First-principles data

Within r2SCAN+rVV10, 1T-PtSe2 (monolayer, free-standing), defect: C adatom (remark: depends on the cell's size; the same atoms are lower as another defect; not checked against measurements) is found to have a formation energy when neutral (from graphite) of 4.30 eV. Ag_Pd point defect in a free-standing Cairo-pentagonal PdSe2 monolayer was studied in r2SCAN+rVV10 (remark: a lower bound, as the guest's own compounds aren't counted; not checked against measurements), where its formation energy of the neutral defect, Se-rich, relative to face-centred cubic Ag equals 0.71 eV and its formation energy of the neutral defect, Pd-rich, relative to face-centred cubic Ag equals 1.22 eV.